Simulation summary

| Compound | Case | Functional | Remark | Bader charge of Ta (ground state) [e] | Bader charge of Ta (with the core hole, counting its charge) [e] | Range of the initial-state Ta 4f7/2 shifts over the like atoms (highest less lowest) [eV] |
|---|---|---|---|---|---|---|
| bare θ-TaN(0001), ending in Ta | surface Ta atom (bonded to 3 N and H, and to C of the adsorbate; level with the adsorbate-free surface's top heavy atom; one of 2 alike) beside reacted SiMe3Cl (split into C2H6Si (on Ta), CH3 (on Ta) and Cl (on Ta)), surface concentration Γ = 1.12 nm⁻² | r²SCAN on r²SCAN+rVV10 geometries | the surface is metastable, as it has a lower form; other products may be lower | 1.05 | 0.41 | 0.06 |